Computed values

crystal	theory	log10 of the contact resistivity in Ω cm²
As for Si in the film (site 11, with 5 Ti and 2 Si as neighbours) at a contact of amorphous Ti0.50Si0.50 on Si, sample 6	a tunnelling model on HSE06 + SOC	-9.19